DFT results

We ran r2SCAN on Mg₄Rh₇P₆ (space group Im-3m) and found that its formation energy per atom is -0.84 eV atom⁻¹. We ran r2SCAN on CaZn₃(CO₃)₄ (space group R32) and found that its formation energy per atom is -1.77 eV atom⁻¹.